First-principles data

r2SCAN+rVV10 run on TaTeS (P2_1/m) finished: bulk modulus B = 41 GPa
DFT-r2SCAN run on Nb12O29 (C2/m) finished: bulk modulus B = 169 GPa
DFT-r2SCAN run on ZnPt3Sc4 (R-3m) finished: bulk modulus B = 130 GPa
DFT-r2SCAN run on Ruddlesden–Popper Ti3La2K2O10 finished: bulk modulus B = 116 GPa
r2SCAN+rVV10 run on Hg2CuBS4 (I-42m) finished: bulk modulus B = 82 GPa
r2SCAN+rVV10 run on (H3O)4HfIrF12 (P-1) finished: bulk modulus B = 16 GPa
DFT-r2SCAN run on Hf2CN (R-3m) finished: bulk modulus B = 259 GPa
DFT-r2SCAN run on In2Se2S (R3m) finished: bulk modulus B = 26 GPa